{"compound": "Ca2MgTe2S", "space_group": "Immm", "method": "hybrid DFT (HSE06)", "remark": "doubtful: the cell and its end members may not have kept one structure", "energy of mixing ΔE_mix (reference states: Ca2MgS3 and Ca2MgTe3, both in space group Immm) [meV/atom]": 41.55}